Simulation summary

DFT-r2SCAN gives C1 W1 in P$\bar{6}$m2 (WC prototype, [10$\bar{1}$0] compression, all other stresses zero) (remark: not checked against measurements; in r2SCAN an instability sets in before the peak) a compressive σ$_{ideal}$ (Cauchy stress, first peak) of 109.5 GPa, a compressive engineering strain at peak stress of 16 % and an ideal strength normalized by Young's modulus of 0.171.
RPBE gives Al1 As1 in F$\bar{4}$3m (under [100] uniaxial compressive stress) (remark: not checked against measurements) a compressive σ$_{ideal}$ (Cauchy stress, first peak) of 8.24 GPa and a compressive engineering strain at peak stress of 22 %.
HSE06 on r2SCAN geometries gives Ge1 Te1 in R3m (polar rhombohedral structure, in compression along [10-10], other stresses relaxed) (remark: not checked against measurements; a rough estimate, from a coarse k-mesh; the functionals may not fail in the same way; in r2SCAN an instability sets in before the peak) a theoretical compressive strength estimated at the r2SCAN peak-stress strain of 8.32 GPa.